Task: estimate the vdW-DF2 result for monoclinic lead thiosilicate (Pb2SiS4) (space group P2_1/m).
Answer: softest optical mode frequency at q = 0 (negative if unstable) -55.02 cm⁻¹

Q: What does HSE give for cubic AlMg3 (space group Fm-3m)?
A: The softest optical mode frequency at q = 0 (negative if unstable) is 163.1 cm⁻¹.

Task: estimate the r²SCAN result for hexagonal CuCsS (space group P6_3/mmc).
Answer: softest optical mode frequency at q = 0 (negative if unstable) 47.31 cm⁻¹, mean phonon thermal conductivity κph at a temperature of 300 K 2.389 W m⁻¹ K⁻¹, κL perpendicular to c at 300 K 2.665 W m⁻¹ K⁻¹, c-axis lattice thermal conductivity at 300 K 1.837 W m⁻¹ K⁻¹ and κl,avg (300 K, no isotope scattering) 2.401 W m⁻¹ K⁻¹

Q: What does MACE-MPA-0 (machine-learned potential) give for NiAs-type titanium(II) sulfide (ε_biax = -0.8% in the (10-10) plane)?
A: The softest optical mode frequency at q = 0 (negative if unstable) is 203.2 cm⁻¹.

Task: estimate the GGA-PBEsol result for tetragonal Ga6InSb7 (space group I-4m2).
Answer: softest optical mode frequency at q = 0 (negative if unstable) 31.80 cm⁻¹, mean phonon thermal conductivity κph at a temperature of 300 K 13.22 W m⁻¹ K⁻¹, κL perpendicular to c at 300 K 15.44 W m⁻¹ K⁻¹ and κl,avg (300 K, no isotope scattering) 13.40 W m⁻¹ K⁻¹

Q: What does HSE give for Sr3Ga2SnPb (space group Imm2)?
A: The softest optical mode frequency at q = 0 (negative if unstable) is 35.39 cm⁻¹.

Task: estimate the AM05 result for beta-zirconium monosilicide (space group Cmcm) (uniaxial strain ε = +2.4% along [010]).
Answer: softest optical mode frequency at q = 0 (negative if unstable) 158.7 cm⁻¹

Q: What does PET-OMat-S (machine-learned potential) give for YAu4Sn (space group P6/mmm)?
A: The softest optical mode frequency at q = 0 (negative if unstable) is 28.98 cm⁻¹.

Task: estimate the r²SCAN result for cubic K2CsP (space group Fm-3m) (cell parameters taken from RbK2P).
Answer: softest optical mode frequency at q = 0 (negative if unstable) 82.19 cm⁻¹, average ε∞ 5.807, zero-frequency electronic refractive index (directional average) 2.410 and signed birefringence (nε − nω) 0.000

Task: estimate the HSE result for tetragonal ZnIr2V (space group P4/mmm).
Answer: softest optical mode frequency at q = 0 (negative if unstable) 73.94 cm⁻¹

Task: estimate the Stillinger-Weber (force field) result for rhombohedral ordered Cd0.2Zn0.8S (space group R3m).
Answer: softest optical mode frequency at q = 0 (negative if unstable) 46.77 cm⁻¹

Task: estimate the HSE06+D3(BJ) result for monoclinic MoSnS4 (space group Pm).
Answer: softest optical mode frequency at q = 0 (negative if unstable) 52.05 cm⁻¹

Q: What does MACE-MPA-0 (machine-learned potential) give for orthorhombic MoWTa2C4 (space group Pmm2)?
A: The softest optical mode frequency at q = 0 (negative if unstable) is 77.59 cm⁻¹.

Task: estimate the r²SCAN+D3(BJ)-ATM result for rhombohedral TlRbSe (space group R3m).
Answer: softest optical mode frequency at q = 0 (negative if unstable) 66.05 cm⁻¹, average ε∞ 5.415 and zero-frequency electronic refractive index (directional average) 2.327

Q: What does GGA-PBEsol give for TiVCr4 (space group F-43m) (on the lattice of TiTaCr4)?
A: The softest optical mode frequency at q = 0 (negative if unstable) is 208.5 cm⁻¹.

Task: estimate the MACE-MPA-0 (machine-learned potential) result for monoclinic MgCa2Te3 (space group Cc).
Answer: softest optical mode frequency at q = 0 (negative if unstable) 32.93 cm⁻¹

Task: estimate the GGA-PBEsol result for monoclinic HgCd2SeTe2 (space group Cm) (strained +2.25% in shear between [001] and [010]).
Answer: softest optical mode frequency at q = 0 (negative if unstable) 26.79 cm⁻¹

Task: estimate the GGA-PBEsol result for rhombohedral Ga2In2SbAs3 (space group R3m).
Answer: softest optical mode frequency at q = 0 (negative if unstable) 34.15 cm⁻¹, mean phonon thermal conductivity κph at a temperature of 300 K 12.96 W m⁻¹ K⁻¹, κL perpendicular to c at 300 K 13.86 W m⁻¹ K⁻¹ and κl,avg (300 K, no isotope scattering) 13.05 W m⁻¹ K⁻¹

Q: What does GGA-PBEsol give for monoclinic Si6GeCSn4 (space group C2) (ε_biax = +2.4% in the (001) plane)?
A: The softest optical mode frequency at q = 0 (negative if unstable) is 62.45 cm⁻¹.

Q: What does SevenNet-l3i5 (machine-learned potential) give for monoclinic GaPV2O8 (space group C2/m)?
A: The softest optical mode frequency at q = 0 (negative if unstable) is 131.9 cm⁻¹.

Q: What does GGA-PBEsol give for MgPb3Sn2Se6 (space group P3m1) (+5.4% shear strain between [11-20] and [1-100])?
A: The softest optical mode frequency at q = 0 (negative if unstable) is 27.22 cm⁻¹.

Q: What does GGA-PBEsol give for rhombohedral YLi2RbCl6 (space group R-3) (strained +5.4% in shear between [0001] and [1-100])?
A: The softest optical mode frequency at q = 0 (negative if unstable) is 37.02 cm⁻¹.

Task: estimate the GGA-PBEsol result for tetragonal ordered Ga0.2Al0.8N (space group I4/m) (8 GPa).
Answer: softest optical mode frequency at q = 0 (negative if unstable) 249.6 cm⁻¹, mean phonon thermal conductivity κph at a temperature of 300 K 37.31 W m⁻¹ K⁻¹, κL perpendicular to c at 300 K 37.43 W m⁻¹ K⁻¹, c-axis lattice thermal conductivity at 300 K 37.09 W m⁻¹ K⁻¹ and κl,avg (300 K, no isotope scattering) 37.63 W m⁻¹ K⁻¹

Q: What does r²SCAN give for monoclinic Zr2Cu4Se3S3 (space group Cm) (ε_biax = -3% in the (001) plane)?
A: The softest optical mode frequency at q = 0 (negative if unstable) is 26.66 cm⁻¹.